First-principles data

MoW3O12 [Amm2]; r2SCAN meta-GGA; ΔEf: -2.2 eV/atom
Ni2OTe [P3m1]; DFT (PBE); density of states within about 0.2 eV of the Fermi energy: 0.915 states/eV per atom; average electron speed at the Fermi level: 3.121 10⁵ m/s